Simulation summary

CaV2O6 (space group C2/m) | r2SCAN0 | electronic permittivity 3.33
rutile ZnF2 (space group P42/mnm) | r2SCAN+D3 | electronic permittivity 2.42
chalcopyrite CdSiAs2 | B3LYP | electronic permittivity 11.1; vs experimental value: electronic permittivity 11.6 (in the basal plane)
ZnMoO4 (space group P-1) | GGA-PBE | electronic permittivity 3.61